Computed values

* IrSbTe (space group P213): HSE06 + spin-orbit coupling undoped conductivity over relaxation time (600 K) 6.6e-05 ×10¹⁸ per Ω m s, undoped conductivity over relaxation time (900 K) 0.0065 ×10¹⁸ per Ω m s
* BaCaZnSb2 (space group Cmc21): r2SCAN + spin-orbit coupling (remark: The undoped crystal's own electrons and holes change the coefficient by 10 μV/K or more up to 10¹⁸ per cm³ at 300 K, up to 10¹⁹ at 600 K and up to 10¹⁹ at 900 K, and the second set's often at heavier doping and lower temperature too. Those values, of which some even have their sign reversed, hang on the gap, and on giving electrons and holes the same relaxation time. r2SCAN usually makes a gap too narrow. HSE06 gives these bands a gap of 0.36 eV) undoped conductivity over relaxation time (c, 300 K) 0.020 ×10¹⁸ per Ω m s, undoped conductivity over relaxation time (c, 600 K) 0.37 ×10¹⁸ per Ω m s, undoped conductivity over relaxation time (c, 900 K) 1.3 ×10¹⁸ per Ω m s
* delta-yttrium sesquisulfide: r2SCAN + spin-orbit coupling undoped conductivity over relaxation time (900 K) 3.4e-05 ×10¹⁸ per Ω m s
* Li4Ba3Sb4 (space group No. 71): HSE06 + spin-orbit coupling undoped conductivity over relaxation time (300 K) 1.7 ×10¹⁸ per Ω m s, undoped conductivity over relaxation time (600 K) 5.2 ×10¹⁸ per Ω m s, undoped conductivity over relaxation time (900 K) 9.3 ×10¹⁸ per Ω m s
* Ba3As2P (space group P-62m): r2SCAN + spin-orbit coupling (remark: The undoped crystal's own electrons and holes change the coefficient by 10 μV/K or more up to 10¹⁸ per cm³ at 600 K and up to 10²⁰ at 900 K, and the second set's often at heavier doping and lower temperature too. Those values, of which some even have their sign reversed, hang on the gap, and on giving electrons and holes the same relaxation time. r2SCAN usually makes a gap too narrow. HSE06 gives these bands a gap of 0.91 eV) undoped conductivity over relaxation time (300 K) 2.1e-05 ×10¹⁸ per Ω m s, undoped conductivity over relaxation time (600 K) 0.024 ×10¹⁸ per Ω m s, undoped conductivity over relaxation time (900 K) 0.35 ×10¹⁸ per Ω m s
* BaAg2SnSe3S (space group No. 1): r2SCAN + spin-orbit coupling (remark: The undoped crystal's own electrons and holes change the coefficient by 10 μV/K or more up to 10¹⁸ per cm³ at 600 K and up to 10¹⁹ at 900 K, and the second set's often at heavier doping and lower temperature too. Those values hang on the gap, and on giving electrons and holes the same relaxation time. r2SCAN usually makes a gap too narrow. HSE06 gives these bands a gap of 0.98 eV) undoped conductivity over relaxation time (300 K) 4.4e-05 ×10¹⁸ per Ω m s, undoped conductivity over relaxation time (600 K) 0.017 ×10¹⁸ per Ω m s, undoped conductivity over relaxation time (900 K) 0.16 ×10¹⁸ per Ω m s
* Bi6MoO12 (space group No. 148): r2SCAN + spin-orbit coupling undoped conductivity over relaxation time (900 K) 9.7e-05 ×10¹⁸ per Ω m s
* Ba8Bi4H2O (space group No. 139): r2SCAN + spin-orbit coupling (remark: The undoped crystal's own electrons and holes change the coefficient by 10 μV/K or more up to 10¹⁸ per cm³ at 600 K and up to 10¹⁹ at 900 K, and the second set's often at heavier doping and lower temperature too. Those values hang on the gap, and on giving electrons and holes the same relaxation time. r2SCAN usually makes a gap too narrow. HSE06 gives these bands a gap of 0.47 eV) undoped conductivity over relaxation time (300 K) 0.0011 ×10¹⁸ per Ω m s, undoped conductivity over relaxation time (600 K) 0.091 ×10¹⁸ per Ω m s, undoped conductivity over relaxation time (900 K) 0.52 ×10¹⁸ per Ω m s
* LaAg2BiO2Se2 (space group P4mm): r2SCAN + spin-orbit coupling (remark: The undoped crystal's own electrons and holes change the coefficient by 10 μV/K or more up to 10¹⁸ per cm³ at 600 K and up to 10²⁰ at 900 K, and the second set's often at heavier doping and lower temperature too. Those values, of which some even have their sign reversed, hang on the gap, and on giving electrons and holes the same relaxation time. r2SCAN usually makes a gap too narrow. HSE06 gives these bands a gap of 0.92 eV) undoped conductivity over relaxation time (300 K) 7.2e-05 ×10¹⁸ per Ω m s, undoped conductivity over relaxation time (600 K) 0.046 ×10¹⁸ per Ω m s, undoped conductivity over relaxation time (900 K) 0.47 ×10¹⁸ per Ω m s
* kesterite AZTS: HSE06 + spin-orbit coupling undoped conductivity over relaxation time (900 K) 0.00021 ×10¹⁸ per Ω m s
* Hg4TeSe2S (space group I-42m): r2SCAN + spin-orbit coupling (remark: The undoped crystal's own electrons and holes change the coefficient by 10 μV/K or more up to 10¹⁹ per cm³ at 300 K, up to 10²⁰ at 600 K and up to 10²⁰ at 900 K, and the second set's often at heavier doping and lower temperature too. Those values, of which some even have their sign reversed, hang on the gap, and on giving electrons and holes the same relaxation time. r2SCAN usually makes a gap too narrow. HSE06 gives these bands a gap of 0.03 eV) undoped conductivity over relaxation time (a, 300 K) 0.71 ×10¹⁸ per Ω m s, undoped conductivity over relaxation time (a, 600 K) 2.0 ×10¹⁸ per Ω m s, undoped conductivity over relaxation time (a, 900 K) 3.7 ×10¹⁸ per Ω m s, undoped conductivity over relaxation time (c, 300 K) 0.88 ×10¹⁸ per Ω m s, undoped conductivity over relaxation time (c, 600 K) 2.3 ×10¹⁸ per Ω m s, undoped conductivity over relaxation time (c, 900 K) 4.0 ×10¹⁸ per Ω m s
* Be2Si2AsP3 (space group C2): HSE06 + spin-orbit coupling undoped conductivity over relaxation time (best conducting, 900 K) 0.00032 ×10¹⁸ per Ω m s, undoped conductivity over relaxation time (second, 900 K) 0.00027 ×10¹⁸ per Ω m s, undoped conductivity over relaxation time (third, 900 K) 0.00025 ×10¹⁸ per Ω m s